With HSE06, we obtain for BaZn2Si2 [I4/mmm] a density of states within about 0.2 eV of the Fermi level of 0.139 states/eV per atom.
With LAK, we obtain for PdPtTe2 [Pmmm] a density of states within about 0.2 eV of the Fermi level of 0.132 states/eV per atom.
Calculations on AuGa₅ [P-62m, hexagonal] with HISS+SOC (remark: doubtful: it relaxed to a cell whose proportions differ from the given one's by over 8%) yield a density of states within about 0.2 eV of the Fermi level of 0.303 states/eV per atom.
With HSE06, we obtain for Ir₂Cu₂Ag [C2/m, monoclinic] a density of states within about 0.2 eV of the Fermi level of 0.475 states/eV per atom.